Simulation summary

NbMnFe [Imma] (+1% uniaxial strain along [100]) was studied in r²SCAN, where its lattice constant a equals 4.718 Å, its lattice constant b equals 4.844 Å, its lattice constant c equals 6.678 Å, its density equals 8.863 g/cm³, its mean distance to the nearest neighbour equals 2.495 Å and its shortest distance from Mn to its first shell of neighbours equals 2.359 Å.

Within PET-OMat-S (machine-learned potential), NiAg2Cu4 [R3m] is found to have an energy of formation of 0.1 eV/atom.

ScRh4In3 [R-3m] was studied in HSEsol, where its volume equals 16 Å³/atom.

Within r²SCAN, FePt2Ni [Pmmm] is found to have a theoretical band gap of 0.0 eV.

C2H5N3O3 [Cc] (3 GPa) was studied in HISS (remark: doubtful), where its hole mass (harmonic mean over directions) equals 3.365 m_e.

Mn2SnPb3 [Fmm2] was studied in GGA-PBEsol, where its theoretical band gap equals 0.0 eV.

Within MACE-MPA-0 (machine-learned potential), Cd7Sn2 [P-31m] is found to have an energy of formation of 0.0 eV/atom.

Within GGA-PBEsol, KRhBr6 [R-3] (remark: without LO-TO splitting) is found to have a top optical phonon of 239 cm-1.